Computed values

## monoclinic Pd2 Se3 Te1 (#4), V_{Pd}⁰ center (next to 4 Se), relative to the pure elements, supercell of 24 atoms
PBE results
formation energy: 1.85 eV

## monoclinic Mg1 Ni1 Te4 (#14)
PBEsol results
density of states within about 0.4 eV of the Fermi level: 0.511 states/eV per atom

## tetragonal HfO2(1 0 0), 5.4 Å slab
PET-MAD-S 1.6 (machine-learned potential) results
surface energy: 2.05 J/m2

## tetragonal BaNi2As2(1 0 1), 11.6 Å slab
PBE results
remark: doubtful: it includes the strain energy of another functional's geometry
surface energy: 0.58 J/m2

## Rb2S (Pnma), (010) surface, 10.1 Å film
PBE0@PBE results
ionization energy: 3.99 eV

## ZnNi2O4 spinel
r²SCAN results
net magnetic moment: 0.29 μB/atom

## CoNiSi4 (R-3m), Mn substituting for Co, 1 in 4
PBEsol results
density of states within about 0.4 eV of the Fermi level: 0.294 states/eV per atom

## I1 In1, (001) surface slab, thickness of about 12 Å, with substitution of the outermost In by Au
RPBE+D3 results
calculated smallest direct gap: 1.296 eV

## wurtzite ZnS(11-20) (#186), 5.8 Å slab
LDA results
electron affinity: 3.93 eV
expt.: ZnS (phase not stated): electron affinity 3.8 eV

## orthorhombic Na9 P2 Sb1 (#71)
revPBE+D3 results
shear modulus (Hill average): 12.31 GPa
Young's modulus (Hill average): 30.53 GPa
highest zone-centre vibration of the computed cell: 239.3 cm⁻¹
Poisson's ratio (Hill average): 0.240
longitudinal speed of sound in a polycrystal: 3.901 km/s
transverse speed of sound in a polycrystal: 2.282 km/s

## tetragonal Ga1 Ni1 Ru1 Ti1(1 1 0) (#99), 6.5 Å slab
PBEsol results
mean distance to the nearest neighbour: 2.492 Å
distance between the film's outermost nuclei: 4.715 Å
shortest distance between two atoms: 2.387 Å

## orthorhombic Pb2 Se1 Te1(1 1 0) (#26), 6.4 Å slab
PET-OMat-S (machine-learned potential) results
surface energy: 0.09 J/m2

## hexagonal As1 K1 Mg1(11-20) (#186), 8.9 Å slab
HSE06@PBE results
calculated band gap: 1.20 eV

## tetragonal Li3 P1 S4(1 0 0) (#121), 11.2 Å slab
LDA results
remark: doubtful: it includes the strain energy of another functional's geometry
surface energy: 0.62 J/m2

## C40 NbSi2(0001) (#180), 11.0 Å slab
PBE results
density of states within about 0.2 eV of the Fermi level: 0.783 states/eV per atom

## monoclinic Mo3 S3 Se7 W2 (#8), V_{W}⁰ center (next to 2 S and 4 Se), simulation box of 30 atoms
PBEsol results
calculated gap between filled and empty levels: 0.072 eV

## trigonal Mo1 N2 Nb1 (#164), In_{Mo} center, substituted fraction x = 1/8
PBE results
remark: doubtful: it includes the strain energy of another functional's geometry
substitution energy: 2.13 eV

## hexagonal Co1 Fe1(11-20) (#187), 6.1 Å slab
PBE results
remark: doubtful
calculated band gap: 0.00 eV
expt.: bulk Co1 Fe1 (phase not stated): band gap 0 eV (metallic, no gap)

## trigonal Ni2 Pd1(10-10) (#164), 11.4 Å slab
r²SCAN results
density of states within about 0.2 eV of the Fermi level: 0.954 states/eV per atom
spin polarisation near the Fermi level: -68.06 %
largest spin moment on one atom: 0.932 μB

## tetragonal Hf1 O4 Ti1 (#88)
PBE0 results
remark: doubtful: it includes the strain energy of another functional's geometry
energy of mixing from HfO2 and TiO2 in the P42/nmc structure: -68.25 meV/atom

## cubic Ba2 Nb1 O6 Zr1 (#225), Sb_{Nb} center, substituted fraction x = 1/4
PW91 results
remark: doubtful: it includes the strain energy of another functional's geometry
substitution energy: 5.06 eV

## orthorhombic Cr1 Si4 W1(1 0 0) (#65), 6.7 Å slab
PBE results
remark: doubtful
surface energy: 2.09 J/m2

## rhombohedral Br1 Cl1 Cs2(10-10) (#166), 5.9 Å slab
PBEsol results
remark: doubtful: it includes the strain energy of another functional's geometry
surface energy: 0.16 J/m2

## trigonal Pt6 Si2 Ti1 (#143), As_{Si} center (site 1 of 2), substituted fraction x = 1/6
PBEsol results
lattice constant a: 6.753 Å
lattice constant c: 3.389 Å
mean distance from the doped site to its 9 nearest neighbours: 2.684 Å
change in volume per atom: 1.001 %